Within WC, hcp Al (space group P63/mmc) (remark: doubtful) is found to have a density of states within about 0.4 eV of the Fermi level of 0.447 states/eV per atom. Within LDA, a Sb$_\text{Sn}$ center in hexagonal ordered Si$_{0.5}$Ge$_{0.25}$Sn$_{0.25}$ (space group #187) (1 out of 8) (remark: doubtful: it includes the strain energy of another functional's geometry) is found to have a substitution energy of 0.41 eV. Within PBE+D3, an atomically thin sheet of trigonal ordered InSe$_{0.5}$S$_{0.5}$ (space group #164) (1 monolayer) (remark: doubtful: it includes the strain energy of another functional's geometry) is found to have an energy of formation of -0.51 eV/atom. An O$_\text{N}$ center (site 1 of 2) in monoclinic N$_{3}$Sc$_{2}$Y (space group #12) (1 out of 15) was studied in PBE, where its theoretical widest gap near the Fermi level equals 0.214 eV and its theoretical gap between filled and empty levels equals 0.000 eV. Within PBEsol+D3, an atomically thin sheet of Janus SSeSn (4L) (remark: doubtful) is found to have an ionization energy of 5.56 eV. MgZnGe4O10 (space group Amm2) was studied in PBE+D3(BJ) (remark: doubtful), where its hole mass (harmonic mean over directions) equals 1.639 m_e. Within MACE-MPA-0 (machine-learned potential), orthorhombic Ca$_{2}$CdMg$_{2}$O$_{5}$ (space group #71) is found to have an energy of formation of -2.54 eV/atom. the rhombohedral BInP$_{2}$(11$\bar{2}$0) surface (space group #160) (d$_{slab}$ = 3.6 Å) was studied in PBEsol, where its electron affinity equals 4.24 eV. Within PET-MAD-S 1.6 (machine-learned potential), a neutral Pt$_\text{Cu}$ center (next to 8 Cu and 4 Pt) in orthorhombic Cu$_{4}$Pt (space group #71) (supercell size: 35 atoms, chemical potential limit: Cu-rich) is found to have a defect formation energy of 0.30 eV. the rhombohedral AlCInTe(11$\bar{2}$0) surface (space group #160) (d$_{slab}$ = 3.9 Å) was studied in HSE06@PBE, where its ionization energy equals 5.51 eV. cubic GaLi$_{2}$Pd (space group #216) was studied in r2SCAN, where its density of states within about 0.2 eV of the Fermi level equals 0.339 states/eV per atom and its mean Fermi velocity equals 9.105 10⁵ m/s. Ge substituting for Al in MgAl (space group R-3m) (1 in 16) was studied in optB88-vdW, where its density of states within about 0.4 eV of the Fermi level equals 0.426 states/eV per atom. The (010) surface of Fe3Co (space group Cmmm) (8.1 Å film) was studied in WC, where its net moment equals 2.41 μB/atom. Within PBE, In2GaNAs2 (space group I-4m2) is found to have a volume of 22.6 Å³/atom. Within PBEsol, the FeB-type titanium monosilicide(010) surface (space group #62) (d$_{slab}$ = 7.2 Å) is found to have a work function of 4.01 eV. The (11-20) surface of Cd2AsCl (space group R3m) (6.6 Å film) was studied in PBE+D3(BJ) (remark: doubtful: it includes the strain energy of another functional's geometry), where its surface energy equals 0.29 J/m2.